DFT results

AsS (space group P6₃mc, No. 186)
functional: PET-OMat-S (machine-learned potential)
remark: doubtful: it includes the strain energy of another functional's geometry
energy difference ΔE with respect to the C2/c phase: 474.0 meV/atom